First-principles data

r²SCAN gives PbCdTi<sub>2</sub>O<sub>6</sub> (R-3) a volume of 14.1 Å³/atom. HSE06 predicts that Ba<sub>3</sub>MoO<sub>6</sub> (R-3) has a volume of 16.8 Å³/atom. r²SCAN+U gives LiMn<sub>4</sub>O<sub>8</sub> (Pm) a density of 4.55 g/cm³. r²SCAN predicts that Ca2MnPCl3 (P3m1) has a theoretical band gap of 0.63 eV. r²SCAN predicts that Hf<sub>2</sub>FeP<sub>2</sub> (P6<sub>3</sub>/mmc) has a formation energy of -1.02 eV/atom. r²SCAN+rVV10 gives TlCrSnS<sub>4</sub> (Pm) a net magnetic moment of 0.00 μB/atom. r²SCAN predicts that Ra<sub>2</sub>OSe (Pmmn) has a density of 6.98 g/cm³ and a cohesive energy of 4.44 eV/atom. PBE gives AuNa6Te2F (Fm-3m, cubic) a density of 3.94 g/cm³, an energy above competing phases of 144 meV/atom and a cohesive energy of 2.58 eV/atom.